Simulation summary

compound & space group & theory & mean Bader charge (Hf) [e] & mean Bader charge (Ti) [e] & mean Bader charge (Ni) [e] \\
\hline
HfTi$_2$Ni & P4/mmm & DFT-r2SCAN & -0.27 & 0.87 & -1.48 \\